HSE06 gives Ga vacancy in InGa3N4 in P3m1 (site 1b at 1/3 2/3 0.26) (remark: further charges may be stable) a (-/+) transition level above the valence band of 0.68 eV, a (-/+) transition level below the conduction band of 1.18 eV, a (2-/-) double acceptor level above the valence band of 1.40 eV, a (2-/-) double acceptor level below the conduction band of 0.46 eV, a (3-/2-) triple acceptor level above the valence band of 1.82 eV and a (3-/2-) triple acceptor level below the conduction band of 0.04 eV. r2SCAN+rVV10 with HSE06 band edges predicts that Li at an interstitial site in NiAs-type magnesium telluride has a (0/+) donor level above the valence band of 1.50 eV and a (0/+) donor level below the conduction band of 0.01 eV. HSE06 predicts that Br on Te's site in BiSiTe3 in P-31m has a (-/+) transition level above the valence band of 0.86 eV and a (-/+) transition level below the conduction band of 0.32 eV. r2SCAN with HSE06 band edges gives a Ca self-interstitial in MgCaGe in Pnma, #62 (remark: further charges may be stable) a (+/2+) double donor level above the valence band of 0.24 eV, a (+/2+) double donor level below the conduction band of 0.05 eV, a (0/+) donor level above the valence band of 0.28 eV and a (0/+) donor level below the conduction band of 0.01 eV.